Calculated properties

According to HSE06, As2 P1 [Cm] has a theoretical direct band gap of 0.74 eV and a theoretical electronic band gap Eg with SOC included of 0.66 eV. According to GW (G₀W₀@r²SCAN), Ni5O8 [C2/m] has a theoretical direct band gap of 1.47 eV, a theoretical electronic band gap Eg with SOC included of 1.30 eV, a quasiparticle weight at the valence band maximum of 0.62 and a CBM quasiparticle weight Z of 0.64. At the HSE06 level, Na2Mn(SO4)2·2H2O [P2_1/c] shows a theoretical direct band gap of 6.01 eV. According to HSE06, H2 O9 Si2 Zn4 [Cm] has a theoretical direct band gap of 5.27 eV and a theoretical electronic band gap Eg with SOC included of 5.13 eV.